Sn2Cu2Au3Ag (Pm) by r²SCAN -> average DOS within approximately ±0.4 eV of the Fermi level 0.308 states/eV per atom
Ga2Au2Y (Cmme), point defect Zn_Ga (4-fold site), 1 in 12 by r²SCAN -> cell parameter a 6.091 Å, lattice parameter b 6.088 Å, cell parameter along the c axis 10.55 Å, avg. dopant–NN distance (4 neighbors) 2.580 Å, relative variation of the volume per atom -0.114 %
In2Al2NAs3 (Amm2), neutral As vacancy (site 2 of 2), 32-atom cell by HSE -> average DOS within approximately ±0.4 eV of the Fermi level 0.068 states/eV per atom
PdCaAs2 (Cmcm), (001)-oriented surface, 4.6 Å film by HSE03 (remark: doubtful: it includes the strain energy of another functional's geometry) -> surface energy 0.54 J/m2
GaNbTa2N (Cmc21) by r²SCAN -> S-wave velocity of the polycrystalline material 2.919 km/s, Debye temperature (elastic) 399.7 K
IrRu3 (Pmmn), (100)-oriented surface, 4.3 Å film by r²SCAN -> calculated bandgap energy 0.00 eV
ReTcLa2Na4N8 (C2) by r2SCAN0 -> calculated bandgap energy 3.31 eV
WZn2O4 (C2/c), (001)-oriented surface, 6.5 Å film by HISS (remark: doubtful: the cells may differ in a second way, such as a distortion that only some of them made, so their differences needn't come from the stated change) -> calculated lowest direct bandgap 2.765 eV
MoTaHf2Si2 (Pmn21), point defect Va_Si× (next to 5 Hf, 1 Mo and 3 Ta), 24-atom cell, from the pure elements by r2SCAN+D3(BJ) -> formation energy 4.54 eV
Ba3SiI2 (Fddd), (010) surface, 10.4 Å film by HISS -> conduction band minimum below the vacuum level 1.95 eV
Zn3Zr2 (P4/mbm), point defect Va_Zn× (9-fold site), 30-atom cell, Zr-rich by r2SCAN+SOC (remark: doubtful: it includes the strain energy of another functional's geometry) -> formation energy 1.32 eV
Al3Pt2Ru2Ti (P4mm) by SOGGA (remark: doubtful: it includes the strain energy of another functional's geometry) -> E_form -0.85 eV per atom
CdHgSeTe (Cm), Ag substituting for Cd (site 3 of 3), 11.1% Ag by HSE -> calculated maximum bandgap in the neighbourhood of the Fermi energy 0.325 eV, calculated HOMO-LUMO energy gap ΔEHL 0.000 eV
RhMo4V5 (P4/mmm), (101)-oriented surface, 11.9 Å film by HSE12s -> calculated bandgap energy 0.00 eV
ZrSi2O6 (C2/c) by r²SCAN (remark: doubtful) -> hole effective mass (harmonic mean over directions) 2.708 mₑ
Hf4C2SiGe (P-6m2), point defect Va_Hf× (site 2 of 2), 32-atom cell by HSE12 -> average DOS within approximately ±0.4 eV of the Fermi level 0.222 states/eV per atom